DFT results

Formula  Space group  Case  Functional  Remark  Harmonic average of the effective mass of holes over crystal directions [m_0]
Ba₂Lu₂O₅  P4/mmm, #123  -  LDA  doubtful  1.339
CdZn5Se2Te4  P3m1  on the lattice of MgZn5Se2Te4  MVS  -  0.462